Calculated properties

Q: What does HSEsol give for InS18Sc17Te9 (space group Imm2, no. 44)?
A: The calculated density is 3.92 g cm⁻³.

Q: What does DFT (r2SCAN) give for Ba5HfIn3O18Ta3 (space group P3m1, no. 156)?
A: The calculated density is 7.61 g cm⁻³, the ΔE vs. competing phases is 83 meV per atom and the cohesive energy of the solid is 6.23 eV/atom.

Q: What does DFT (r2SCAN) give for MgN2Zr (space group R-3m, no. 166)?
A: The calculated density is 5.20 g cm⁻³, the ΔE vs. competing phases is 11 meV per atom and the cohesive energy of the solid is 5.84 eV/atom.

Q: What does DFT (r2SCAN) give for CaNiO3 (space group Pnma, no. 62)?
A: The calculated density is 4.85 g cm⁻³, the ΔE vs. competing phases is 101 meV per atom and the cohesive energy of the solid is 4.88 eV/atom.